DFT results

rev-vdW-DF2 predicts that the band of the antisymmetric deformation of CH3 bonded to Si (6 modes per cell) at the reacting site before the step O-SiMe3* + SiH(NMe2)3 → O-SiH(NMe2)2* + SiMe3(NMe2) (earlier: SiMe3(NMe2) binds at O-H and loses NMe2 as HNMe2) on α-cristobalite SiO2(101) with 4.9 single silanols per nm² (1.6 nm² cell) (remark: such values missed their lab check in r2SCAN+rVV10) has an intensity-weighted band center in the harmonic approximation of 1414 cm-1.